1. Cs4CdZnSn2 (C2/m): DFT-PBEsol Cs-site bond length averaged over the 15 nearest neighbours 4.225 Å